- I-Cu2WS4 (I-42m), S vacancy: r²SCAN+rVV10 with HSE06 band edges (0/+1) charge transition level above the VBM 0.40 eV, (0/+1) charge transition level below the CBM 1.93 eV, (−1/0) charge transition level above the VBM 2.29 eV, (−1/0) charge transition level below the CBM 0.04 eV